{"compound": "cubic Mg4TiN4", "space_group": "P-43m", "method": "revPBE", "m_h* (harmonic average over directions) [m₀]": 1.329}